compound  case  functional  remark  activation energy Ea measured from the adsorbed state [eV]  energy of the activated complex with the isolated reactants taken as zero [eV]  Ea,rev (from adsorbed products) [eV]  overall Ea (max. rise from any state to a later state, incl. desorption) [eV]
α-cristobalite SiO2(101) at a hydroxyl coverage of 4.9 nm⁻² (one OH per silanol Si)  reaction O-ZnCl* + H2O → O-Zn(OH)* + HCl (co-reactant's ligand exchange; following O-H* + ZnCl2 → O-ZnCl* + HCl; the grafted Zn is bonded to one O and one OH of the surface), 1.63 nm² cell  HSE06-D3(BJ)//r2SCAN+rVV10 with a ωB97M-V cluster correction  r2SCAN+rVV10 missed its lab check on barriers  1.72  0.71  0.18  1.93